A Si atom (bonded to N and 3 C) of intact adsorbed trimethyl(pyrrolidino)silane on clean W(110) surface (θ = 0.88 nm⁻²) was studied in RPBE ΔSCF on r2SCAN+rVV10 geometries (remark: its lab check passed, but had no case like this; the hole is probably overscreened in this small cell), where its Si 2p3/2 BE (vs. E$_{F}$, one-point calibration to experiment) equals 101.24 eV.

Within r2SCAN ΔSCF on r2SCAN+rVV10 geometries, a surface Si atom (bonded to 3 Si, and to N of the adsorbate; 1.4 Å below the adsorbate-free surface's top heavy atom) beside reacted Sn(NMe2)4 (split into C6H18FN3Sn (with F from the slab, with no bond to the surface) and C2H6N (on Si)) on F–Si(100)(2×1) with one Si–F bond per dimer atom (θ = 0.85 nm⁻²) (remark: its lab check passed, but had no case like this; other products may be lower) is found to have a Si 2p3/2 BE (vs. E$_{vac}$ of the adsorbate-free surface, one-point calibration to experiment) of 105.98 eV, an E$_{B}$(Si 2p3/2) − E$_{B}$(substrate Si 2p3/2) of 0.43 eV, an initial-state contribution to the Si 2p3/2 core-level shift relative to the substrate peak of 0.09 eV and a final-state relaxation term in BE(Si 2p3/2) − BE(substrate Si 2p3/2) of 0.34 eV.